Na2O (space group Fm-3m) was studied in HSE06, where its calculated Eg^dir equals 3.50 eV.

Within PBEsol+DMFT at 600 K with a fixed double counting, paramagnetic, Co5Mg4Ru3 (space group P-6m2) (double counting: fixed, bands: pbesol, kelvin: 600) is found to have a DMFT bandgap Eg in the PM phase of 0.0 eV, a m*/m_DFT from DMFT of 1.80, a linear specific-heat coefficient γ (DMFT, per f.u.) of 64.9 mJ/(mol K²), a max. long-lived local moment mz (DMFT, PM phase) of 0.70 Bohr magnetons and a largest equal-time local moment along one axis in DMFT of 1.53 Bohr magnetons.